Within r2SCAN+rVV10, an M-phase (P21/c) HfO2 (-101) film with 8 layers of metal ions and vacuum on both sides (at -1.5% biaxial strain, bare) (remark: not checked against measurements) is found to have an average Bader charge on the cations of cation plane 1, counting inwards from the surface (mean of the two sides) of 2.59 e, an average Bader charge on the cations of cation plane 2, counting inwards from the surface (mean of the two sides) of 2.65 e, an average Bader charge on the cations of cation plane 3, counting inwards from the surface (mean of the two sides) of 2.64 e and an average Bader charge on the cations of cation plane 4, counting inwards from the surface (mean of the two sides) of 2.65 e.
Within PBEsol, tetragonal (P42/nmc) HfO2 with uncompensated vacancies on 1.56% of the O sites (stress-free, Hf32O63 cell) (remark: the same calculation in r2SCAN+rVV10 missed its lab check) is found to have a total energy difference with respect to the polar Pca2_1 polymorph of 72.9 meV per formula unit.
Within scalar-relativistic Hartree-Fock, an isolated Se⁰–Tl⁰ atom pair (lowest electronic state found, head-on collision, by centre-of-mass energy) (remark: not checked against measurements) is found to have a distance of closest approach r0 at E = 300 eV of 0.950 angstrom, a distance of closest approach r0 at E = 1000 eV of 0.703 angstrom and a distance of closest approach r0 at E = 3000 eV of 0.514 angstrom.
Within r²SCAN, a Zn atom (neighbours O at 1.84, 1.87 and 1.92 Å; nearest metal Zn at 2.89 Å; 2.66 Å from the defect) at an O vacancy (charge +2; the missing O was bonded to 3 In and 2 Zn; nearest metals In at 2.5 Å, In at 2.5 Å, Zn at 2.5 Å, In at 2.6 Å and Zn at 2.7 Å) in amorphous In-Zn oxide (In:Zn = 1:5) (remark: such values missed their lab check; a learned potential made the glass) is found to have a ⁶⁷Zn NMR quadrupolar coupling parameter C_Q of 58.7 MHz and a quadrupolar asymmetry of 0.31.
rutile NbO2 (r2SCAN structure) was studied in LAK + Boltzmann transport with a constant relaxation time (remark: the same calculation in r2SCAN missed its lab check on Hall coefficients for a constant mean free path; the lattice has imaginary phonons at 295 K in one or more functionals; so anisotropic that a polycrystal's value can lie far from the mean), where its weak-field ordinary Hall coefficient at 295 K with the magnetic field along the a axis equals -1.64 ×10⁻¹⁰ m³/C, its low-field ordinary Hall coeff. (295 K, B ∥ c, n-type negative) equals -3.22 ×10⁻¹⁰ m³/C and its ordinary ⟨RH⟩ (295 K, B → 0, orientation average) equals -2.17 ×10⁻¹⁰ m³/C.
Within harmonic transition-state theory on RPBE//rev-vdW-DF2, the reaction SiF2* → SiF* + F* on Si/Ti-terminated Ti5Si3(0001) (remark: its magnetic state may differ from rev-vdW-DF2's; the program warned about an electronic state; the barrier may be too low, as DFT didn't follow the whole path) is found to have a log10 of the reverse rate constant in s⁻¹ at 300 °C, per site at unit coverages of 4.5 and a log10 of the reactive uptake coefficient per gas-surface collision at T = 300 °C of 0.0.
Within r2SCAN-D4/SMD//B3LYP-D4, Si nitride Si-N scission by HF (Si(NH2)3-NHSiH3 cluster, aqueous phase) (3 further explicit waters, etchant at 1 mol/L, associative path) (remark: this method missed its lab check) is found to have a Gibbs free energy of the reactant complex relative to the separated reactants at 25 °C of -5.9 kJ mol⁻¹, a free energy of the Si–F bond-forming transition state TS1 relative to the isolated reactants at 25 °C of 5.3 kJ mol⁻¹, a Gibbs energy change from the separated reactants to the first intermediate (adduct) at 25 °C of -53.5 kJ mol⁻¹, a ΔG(IM2) relative to isolated reactants (adduct, T = 25 °C) of -2.6 kJ mol⁻¹, a Gibbs free energy change at 25 °C from the isolated reactants to the third transition state (transfer of hydrogen) of -1.3 kJ mol⁻¹ and a G(INT3, adduct) − G(separated reactants) at 25 °C of -12.4 kJ mol⁻¹.
Within LC-ωPBE-D3(BJ)/SMD//B3LYP-D4, the aqueous cleavage of the Ge-H bond of GeH3-H by F⁻ (3 further explicit waters, etchant at 1 mol/L, direct path with no adduct) (remark: this method missed its lab check) is found to have a Gibbs free energy of the reactant complex relative to the separated reactants at 25 °C of 30.2 kJ mol⁻¹, a transition-state Gibbs energy with respect to the separated reactants at 25 °C (Ge-F bond forming, Ge-H bond breaking, hydrogen transfer) of 174.8 kJ mol⁻¹ and a Gibbs free energy of the product complex relative to the separated reactants at 25 °C of 47.5 kJ mol⁻¹.